| Compound | System | Functional | Remark | Core-level Pd 3d5/2 binding energy (from the Fermi level, calibrated to one measured line) [eV] | Core-level Pd 3d5/2 binding-energy shift (relative to the substrate's own line) [eV] |
|---|---|---|---|---|---|
| bare Pd(111) | surface Pd atom (bonded to 9 Pd, and to Si of the adsorbate; level with the adsorbate-free surface's top heavy atom; one of 2 alike) beside reacted SiHCl3 (split into Cl3Si (on Pd) and H (on Pd)), coverage 0.95 per nm² | RPBE ΔSCF on r2SCAN+rVV10 geometries | its lab check passed, but had no case like this; other products may be lower | 335.38 | 0.29 |